DFT results

The complex formed by a Pd-for-Ti substitution and a vacant Ti site in C54 TiSi2 (in the lowest form on its migration path) was studied in GGA-PBEsol (remark: a rival form or path lies close; not checked against measurements), where its lowest principal value of the force dipole tensor (positive when it dilates the crystal) equals -9.4 eV, its P_2, elastic dipole tensor eigenvalue with P_1 ≤ P_2 ≤ P_3 (positive for expansion) equals -4.2 eV and its highest principal component of the elastic dipole tensor, P_max (positive for expansion of the host) equals -0.6 eV.